DFT results

Task: estimate the PET-OMat-S (machine-learned potential) result for the ZnMg<sub>2</sub>(10-10) surface (P-62m) (slab thickness = 4.6 Å).
Answer: surface formation energy 0.71 J m-2

Task: estimate the PET-MAD-S 1.6 (machine-learned potential) result for the Al<sub>2</sub>PSb(11-20) surface (P3m1) (slab thickness = 4.1 Å).
Answer: surface formation energy 0.52 J m-2

Q: What does SevenNet-l3i5 (machine-learned potential) give for the TiHfSi<sub>4</sub>(1 1 0) surface (F222) (slab thickness = 8.5 Å)?
A: The surface formation energy is 2.02 J m-2.

Q: What does GGA-PBEsol give for the NbHfC<sub>2</sub>(10-10) surface (R-3m) (slab thickness = 5.5 Å)?
A: The surface formation energy is 3.91 J m-2.

Q: What does PET-OMat-S (machine-learned potential) give for the vacancy-ordered double perovskite SnCs<sub>2</sub>Br<sub>6</sub>(1 1 1) surface (Fm-3m) (slab thickness = 18.7 Å)?
A: The surface formation energy is 0.03 J m-2.

Task: estimate the GGA-PBEsol result for the PdSeS(0 0 1) surface (P2<sub>1</sub>/c) (slab thickness = 8.7 Å).
Answer: surface formation energy 0.61 J m-2

Task: estimate the LDA result for the NiPt<sub>2</sub>Fe(1 1 0) surface (P4/mmm) (slab thickness = 7.7 Å) (remark: doubtful: it includes the strain energy of another functional's geometry).
Answer: surface formation energy 2.86 J m-2

Task: estimate the GGA-PBE result for the TaTi<sub>2</sub>LaO<sub>8</sub>(1 0 0) surface (I-4m2) (slab thickness = 3.5 Å).
Answer: surface formation energy 0.56 J m-2

Q: What does GGA-PBE give for the CuAu(11-20) surface (P-6m2) (slab thickness = 7.1 Å)?
A: The surface formation energy is 0.98 J m-2.

Task: estimate the GGA-PBEsol result for the NbTa<sub>2</sub>Si<sub>6</sub>(0 0 1) surface (C222) (slab thickness = 19.7 Å).
Answer: surface formation energy 2.66 J m-2

Q: What does LDA give for the In<sub>3</sub>Ni<sub>2</sub>(0001) surface (P-3m1) (slab thickness = 10.6 Å) (remark: doubtful: it includes the strain energy of another functional's geometry)?
A: The surface formation energy is 1.31 J m-2.

Task: estimate the GGA-PBE result for the (110) surface of galena (PbS) (Fm-3m) (8.3 Å film) (remark: doubtful: it includes the strain energy of another functional's geometry).
Answer: surface formation energy 0.34 J m-2

Q: What does PET-OMat-S+D3(BJ) (machine-learned potential) give for the In<sub>2</sub>CuAuO<sub>4</sub>(0 1 0) surface (C2/m) (slab thickness = 5.0 Å)?
A: The surface formation energy is 1.14 J m-2.

Q: What does PET-OMAD-S (machine-learned potential) give for the PtKCsCl<sub>3</sub>Br<sub>3</sub>(11-20) surface (R3m) (slab thickness = 7.5 Å)?
A: The surface formation energy is 0.07 J m-2.

Task: estimate the MACE-MPA-0+D3(BJ) (machine-learned potential) result for a (0 0 1) slab of valentinite (Sb<sub>2</sub>O<sub>3</sub>) (slab thickness = 5.4 Å).
Answer: surface formation energy 0.79 J m-2

Task: estimate the MACE-MPA-0 (machine-learned potential) result for the TaP<sub>4</sub>(0 0 1) surface (C2/c) (slab thickness = 8.3 Å).
Answer: surface formation energy 0.97 J m-2

Q: What does r²SCAN give for the Bi<sub>2</sub>Ca<sub>2</sub>Sr<sub>2</sub>O(1 0 0) surface (Imm2) (slab thickness = 4.8 Å)?
A: The surface formation energy is 0.61 J m-2.

Task: estimate the SCAN result for the (110) surface of GeSiO4 (I41md) (6.5 Å film) (remark: doubtful: it includes the strain energy of another functional's geometry).
Answer: surface formation energy 1.27 J m-2

Q: What does PBE+D3 give for the SnSiO<sub>4</sub>(1 0 0) surface (P-42<sub>1</sub>m) (slab thickness = 4.5 Å) (remark: doubtful: it includes the strain energy of another functional's geometry)?
A: The surface formation energy is 0.51 J m-2.

Task: estimate the PET-MAD-S 1.6 (machine-learned potential) result for the (010) surface of Cd₃SSeTe (Imm2) (d_slab = 4.4 Å).
Answer: surface formation energy 0.29 J m-2

Task: estimate the PET-MAD-S 1.6 (machine-learned potential) result for the Al<sub>2</sub>InScN<sub>4</sub>(11-20) surface (P3m1) (slab thickness = 8.3 Å).
Answer: surface formation energy 1.56 J m-2

Task: estimate the GGA-PBE result for the TiSc<sub>2</sub>SiO<sub>7</sub>(0 1 0) surface (Cm) (slab thickness = 8.6 Å) (remark: doubtful: it includes the strain energy of another functional's geometry).
Answer: surface formation energy 1.15 J m-2

Task: estimate the GGA-PBE result for the SnTiSe<sub>4</sub>(1 1 0) surface (Imma) (slab thickness = 5.2 Å) (remark: doubtful: it includes the strain energy of another functional's geometry).
Answer: surface formation energy 0.20 J m-2

Q: What does BLYP give for the (110) surface of Ru2Cu3Al5 (C2/m) (11.9 Å film) (remark: doubtful: it includes the strain energy of another functional's geometry)?
A: The surface formation energy is 1.21 J m-2.

Task: estimate the GGA-PBE result for the WNb(1 0 0) surface (Cmmm) (slab thickness = 6.5 Å).
Answer: surface formation energy 3.41 J m-2

Q: What does PET-OMat-S (machine-learned potential) give for the (10-11) surface of Ni3S2 (R32) (8.1 Å film)?
A: The surface formation energy is 0.70 J m-2.

Task: estimate the PET-OMat-S (machine-learned potential) result for the (100) surface of CoPtGeSi (P21) (14.4 Å film).
Answer: surface formation energy 0.65 J m-2

Q: What does ADP (force field) give for the bcc Cr(1 1 1) surface (slab thickness = 8.9 Å)?
A: The surface formation energy is 2.46 J m-2.
When Cr (bcc, Im-3m) is measured, the mean surface energy is 2.2 J/m².

Task: estimate the GGA-PBE result for the (100) surface of barium calcium zirconium oxide BaCaZr₂O₆ (Imm2, orthorhombic) (d_slab = 8.9 Å).
Answer: surface formation energy 1.04 J m-2

Task: estimate the PBEsol+D3 result for the AlGaSb<sub>2</sub>(11-20) surface (R3m) (slab thickness = 13.2 Å) (remark: doubtful: it includes the strain energy of another functional's geometry).
Answer: surface formation energy 0.76 J m-2

Q: What does GGA-PBEsol give for the VTiO<sub>4</sub>(1 0 0) surface (Cmmm) (slab thickness = 9.7 Å)?
A: The surface formation energy is 0.73 J m-2.

Q: What does GGA-PBEsol give for the L10 CuNi(1 0 1) surface (slab thickness = 12.0 Å) (remark: doubtful: it includes the strain energy of another functional's geometry)?
A: The surface formation energy is 1.97 J m-2.